First-principles data

PBE+D3 gives a 2D slab of InGaS$_2$ (indium gallium sulfide) (bilayer, 180° twist, S above a hollow site) (remark: doubtful) an electron affinity (EA) of 4.28 eV.